DFT results

| formula | symmetry | theory | formation enthalpy [eV per atom] |
|---|---|---|---|
| calcium bismuth iodide Ca2BiI | R-3m, #166 | PET-MAD-S 1.6 (machine-learned potential) | -1.41 |